A 2D sheet of tantalum diselenide (ΔL/L_0 = +2% along the in-plane direction orthogonal to a shortest lattice vector, other dimensions clamped) was studied in PW91, where its electronic density of states near the Fermi level (within about 0.2 eV) equals 0.800 states/eV per atom.

Within WC, scandium aluminate in R-3, rhombohedral is found to have an electron effective mass m* of 2.70 m_0.

Y2SiWO8 in I-4, tetragonal (ε_[001] = +1%, uniaxial) was studied in DFT (PBEsol), where its ΔE vs. the undeformed cell equals 0.609 meV per atom and its σ_uniaxial (tensile > 0) equals 1.944 GPa.

Na4SSe in P4/mmm (-1% biaxial strain in the (001) plane) was studied in GW (G0W0@PBE), where its calculated smallest valence-to-conduction band gap at the same k-point equals 3.944 eV.